B1 NaF, uniaxial strain ε = +1% along [111]
functional: r²SCAN+D3(BJ)
total energy per atom referenced to zero strain: 0.265 meV/atom
uniaxial stress (tension positive): 0.671 GPa

TiIrCoAl (space group P4mm, tetragonal)
functional: LDA (VWN)
DOS within ~0.2 eV of EF: 0.875 states/eV per atom
mean magnitude of the group velocity on the Fermi surface: 2.385 10⁵ m/s
largest local spin magnetic moment μ_spin: 0.000 μB